First-principles data

- trigonal GaInP2 [P3m1], (11-20) facet, 6.1-Å-thick slab: GGA-PBE ionisation energy 5.52 eV
- trigonal CdS4Zn3 [P3m1], (11-20) facet, 3.9-Å-thick slab: GGA-PBE ionisation energy 6.18 eV